First-principles data

DD-r²SCANH predicts that the point defect Pt_Ta in orthorhombic LaTaO4 (1/4 substitution) has a computed electronic gap between occupied and empty levels of 2.335 eV, a M_tot per cell of 1 μ_B and a max. atomic spin moment m_s of 0.566 μ_B.
PBEsol predicts that Sn substituting for Sb in Ga4GeSb2Se [I-42m] (1 in 10) has a computed electronic gap between occupied and empty levels of 0.000 eV.
r²SCAN-L gives the point defect As_S in rhombohedral ordered Cd0.5Hg0.5S0.25Te0.75 [R3m, rhombohedral] (1/4 substitution) a computed electronic gap between occupied and empty levels of 0.000 eV.
HSE06 predicts that trigonal SbTe [P-3m1, trigonal] has a computed electronic gap between occupied and empty levels of 0.055 eV.
PBEsol gives the point defect Zn_Cd× (site 1 of 3) in rhombohedral Cd3Zn4O7 [R3m, rhombohedral] (supercell size: 42 atoms) a computed electronic gap between occupied and empty levels of 0.000 eV.
PBEsol+D3(BJ) predicts that a neutral Ga-on-In antisite (next to 2 P and 2 Sb) in In2Ga3P2Sb3 [Cm] (30-atom cell) has a computed electronic gap between occupied and empty levels of 0.027 eV.
DD-RSH-CAM gives the point defect In_Al in tetragonal Ag2TlAlS4 [I-4, tetragonal] (1/4 substitution) a computed electronic gap between occupied and empty levels of 1.534 eV.
HSE06 predicts that the point defect F_i× in cubic Fr2NiF6 [Fm-3m, cubic] (supercell size: 36 atoms) has a computed electronic gap between occupied and empty levels of 2.220 eV, a M_tot per cell of 1 μ_B and a max. atomic spin moment m_s of 0.839 μ_B.
N12 gives FeSi-type RuGe a computed electronic gap between occupied and empty levels of 0.136 eV.
DD-RSH-CAM predicts that the point defect Pd_Cu in chalcopyrite CuBSe2 [I-42d, tetragonal] (25% Pd doping) has a computed electronic gap between occupied and empty levels of 1.104 eV, a M_tot per cell of 1 μ_B and a max. atomic spin moment m_s of 0.587 μ_B.
DD-PBE0 gives the point defect Sn_Ga in monoclinic CsGaS3 [P2_1/c, monoclinic] (1/8 substitution) a computed electronic gap between occupied and empty levels of 1.943 eV, a M_tot per cell of 1 μ_B and a max. atomic spin moment m_s of 0.193 μ_B.
optB88-vdW predicts that Sb substituting for Te (4-fold site) in Tl2Te3 [C2/m] (1 in 18) has a computed electronic gap between occupied and empty levels of 0.000 eV.
MS2 predicts that trigonal Sn6GeSi5 [P3m1, trigonal] has a computed electronic gap between occupied and empty levels of 0.000 eV.
DD-r²SCANH gives the point defect Ti_V in monoclinic LaVO4 (1/4 substitution) a computed electronic gap between occupied and empty levels of 3.527 eV, a M_tot per cell of 1 μ_B and a max. atomic spin moment m_s of 0.771 μ_B.
HISS gives the point defect Ir_In in 3R-AgInO2 (1/7 substitution) a computed electronic gap between occupied and empty levels of 1.944 eV.
rMS-RPBEl predicts that the point defect v_I× in cubic K2FeO6I [Fm-3m, cubic] (supercell size: 40 atoms) (remark: not the ground state; doubtful: the moment doesn't fit the electron count, so bands are partly filled on this k-mesh) has a computed electronic gap between occupied and empty levels of 0.000 eV.
PBEsol gives the point defect Sb_Se (site 1 of 5) in triclinic HfSSe [P1, triclinic] (1/10 substitution) a computed electronic gap between occupied and empty levels of 0.000 eV.
r2SCAN gives Si substituting for P (site 1 of 5) in Ta3Nb5P8 [P1] (1 in 16) a computed electronic gap between occupied and empty levels of 0.000 eV.
r²SCANh gives the point defect Sb_Se in orthorhombic AgGaSSe [I2_12_12_1, orthorhombic] (10% Sb doping) a computed electronic gap between occupied and empty levels of 0.848 eV, a M_tot per cell of 1 μ_B and a max. atomic spin moment m_s of 0.265 μ_B.
r²SCAN+rVV10 gives the point defect Pb_S× (site 3 of 3) in monoclinic Pb7S3SeTe3 [Cm, monoclinic] (supercell size: 42 atoms) a computed electronic gap between occupied and empty levels of 0.087 eV.
LDA gives the point defect Bi_Se in a sheet of ZrSeTe (1/12 substitution) a computed electronic gap between occupied and empty levels of 0.000 eV.
r²SCAN+D3(BJ) gives a neutral Au vacancy in Sr4AuN2I [R-3m] (32-atom cell) (remark: doubtful) a computed electronic gap between occupied and empty levels of 0.069 eV.
HSE06 gives orthorhombic Ca2AgN [Cmcm, orthorhombic] a computed electronic gap between occupied and empty levels of 0.000 eV.
HSE06 gives the point defect In_As× (site 3 of 3) in triclinic In4Ga2As3Sb3 [P1, triclinic] (supercell size: 36 atoms) a computed electronic gap between occupied and empty levels of 0.000 eV.
DD-RSH-CAM predicts that the point defect v_In× (3-fold site) in rhombohedral InAlO3 [R3, rhombohedral] (supercell size: 40 atoms) has a computed electronic gap between occupied and empty levels of 3.970 eV, a M_tot per cell of 3 μ_B and a max. atomic spin moment m_s of 0.760 μ_B.
vdW-DF-cx gives trigonal ordered In0.25Ga0.75As0.75Sb0.25 [P3m1, trigonal] a computed electronic gap between occupied and empty levels of 0.000 eV.
PBEsol predicts that the point defect v_As× (site 4 of 5) in trigonal ordered InP0.375As0.625 [P3m1, trigonal] (supercell size: 48 atoms) has a computed electronic gap between occupied and empty levels of 0.000 eV.
r²SCAN+D3(BJ) gives the point defect Al_Hg (site 1 of 2) in monoclinic AgHg2InS4 [Cm, monoclinic] (1/8 substitution) a computed electronic gap between occupied and empty levels of 0.000 eV.
r²SCAN+D4 gives the point defect Ga_In× (site 2 of 2) in monoclinic In2GaAs3 [P2_1, monoclinic] (supercell size: 24 atoms) a computed electronic gap between occupied and empty levels of 0.168 eV.
HSE06 predicts that the point defect Co_Cd in Sr2PbO4-type Cd2SnO4 (1/8 substitution) has a computed electronic gap between occupied and empty levels of 1.886 eV, a M_tot per cell of 3 μ_B and a max. atomic spin moment m_s of 2.727 μ_B.
HSE06 gives the point defect Zn_In (site 2 of 2) in rhombohedral CsYIn2Cl6 [R3, rhombohedral] (1/6 substitution) a computed electronic gap between occupied and empty levels of 1.143 eV, a M_tot per cell of 1 μ_B and a max. atomic spin moment m_s of 0.354 μ_B.
WC predicts that the point defect Ga_Sb× (site 1 of 2) in tetragonal ordered GaAs0.625Sb0.375 [P-4, tetragonal] (supercell size: 32 atoms) has a computed electronic gap between occupied and empty levels of 0.000 eV.